ordered In0.4Al0.6As [C2], -1% biaxial strain in the (001) plane | DFT-PBEsol | mean electron mass 0.07 electron masses